DFT results

P diffusion along the Σ5 (001) twist GB in fcc Ir | PBEsol (remark: the same calculation in r2SCAN missed its lab check) | E(substitutional P) − E(most stable P state there) 0.00 eV | excess energy of the P_Ir–V_Ir defect complex over the most favorable P state there 0.80 eV | ΔE_int for P (interstitial or interstitialcy, relative to the most stable P state there) 0.38 eV
P diffusion in bulk fcc Rh | RPBE (remark: the same calculation in r2SCAN missed its lab check) | E(substitutional P) − E(most stable P state there) 0.00 eV | excess energy of the P_Rh–V_Rh defect complex over the most favorable P state there 1.25 eV | ΔE_int for P (interstitial or interstitialcy, relative to the most stable P state there) 0.80 eV